| Compound | Theory | Si-Cl bond length in the transition state (breaking bond) [Å] | ν‡ (magnitude of the imaginary frequency, fixed slab) [cm-1] | net QTAIM charge on the adsorbate in the transition state [e] | Zero-point energy contribution to the forward activation barrier [eV] |
|---|---|---|---|---|---|
| Cl transfer from adsorbed SiClF2 to the Si/Ti-terminated C54-TiSi2(131) surface (unit cell with a < b < c) to give SiF2* and Cl* | rev-vdW-DF2 | 2.53 | 24 | -0.76 | 0.00 |